First-principles data

Compound, Case, Method, Remark, Result
an extra Cd atom in amorphous Al2O3, mean over cells' lowest sites, r²SCAN+rVV10 on r²SCAN geometries, not checked against measurements; a learned potential made the glass, E(0/+2) - E_VBM 2.61 eV
alpha-Ga₂O₃, W at an interstitial site (Wᵢ), r²SCAN with HSE06 band edges, "a lower state may be missing; spin-orbit coupling matters here, and is left out; less sure for a partly filled d or f shell; an unsure finite-size correction; the host's gap may be too narrow", E(+5/+6) - E_VBM 2.09 eV; E_CBM - E(+5/+6) 2.55 eV; E(+4/+5) - E_VBM 2.35 eV; E_CBM - E(+4/+5) 2.29 eV